Calculated properties

With r2SCAN, we obtain for an In atom (bonded to 5 O; 3.08 Å from the defect) at an O vacancy holding one H (charge -1; as H on metal; the missing O was bonded to 3 Ga; nearest metals Ga at 1.6 Å, Ga at 2.1 Å, Ga at 2.9 Å, In at 3.1 Å and In at 3.4 Å) in amorphous In-Ga oxide (In:Ga = 1:2) (remark: not checked against measurements; a learned potential made the glass; metals trap two of the electrons, and in HSE06 such forms are almost never as stable as charge +1; includes a lasting rearrangement of the glass; without the cell's charged background, about 0.2 eV higher per unit of positive charge; with the core hole its sign may differ) an In 1s BE shift (initial state only) vs. mean In BE of the defect-free film of -0.01 eV and an initial-state indium 1s core-electron binding energy minus that of the same atom without the defect of 0.04 eV.
With r2SCAN, we obtain for an In atom (bonded to 6 O; 3.10 Å from the defect) at interstitial H (charge +1; as a hydroxyl; nearest metals In at 2.4 Å, In at 2.6 Å, Ga at 2.8 Å, In at 2.8 Å and In at 3.0 Å) in a-InGaO (In:Ga = 3:1) (remark: not checked against measurements; a learned potential made the glass; includes a lasting rearrangement of the glass; without the cell's charged background, about 0.2 eV higher per unit of positive charge; with the core hole its sign may differ) an In 1s BE shift (initial state only) vs. mean In BE of the defect-free film of 0.08 eV and an initial-state indium 1s core-electron binding energy minus that of the same atom without the defect of 0.07 eV.
With r2SCAN, we obtain for an In atom (bonded to 5 O; 3.42 Å from the defect) at an O vacancy with one H 2.2 Å away (charge -1; as H on metal; the missing O was bonded to 1 Ga and 2 Zn; the metals nearest to the vacant site are Zn at 1.6 Å, Ga at 1.7 Å, Zn at 1.7 Å, Zn at 2.7 Å and Zn at 3.3 Å) in non-crystalline InGaZnO4 (remark: not checked against measurements; a learned potential made the glass; it may ionize in a larger cell; metals trap two of the electrons, and in HSE06 such forms are almost never as stable as charge +1; without the cell's charged background, about 0.2 eV higher per unit of positive charge; with the core hole its sign may differ) an In 1s BE shift (initial state only) vs. mean In BE of the defect-free film of -0.15 eV and an initial-state indium 1s core-electron binding energy minus that of the same atom without the defect of -0.07 eV.
Calculations on an In atom (bonded to 5 O; 3.09 Å from the defect) at an O vacancy holding one H (charge -1; as H on metal; the missing O was bonded to 2 In and 1 Ga; nearest metals In at 1.6 Å, In at 2.1 Å, Ga at 2.4 Å, Zn at 3.6 Å and In at 3.9 Å) in amorphous In-Ga-Zn-O (In:Ga:Zn = 10:1:1) with r2SCAN (remark: not checked against measurements; a learned potential made the glass; it may ionize in a larger cell; metals trap two of the electrons, and in HSE06 such forms are almost never as stable as charge +1; without the cell's charged background, about 0.2 eV higher per unit of positive charge; with the core hole its sign may differ) yield an In 1s BE shift (initial state only) vs. mean In BE of the defect-free film of 0.47 eV and an initial-state indium 1s core-electron binding energy minus that of the same atom without the defect of 0.02 eV.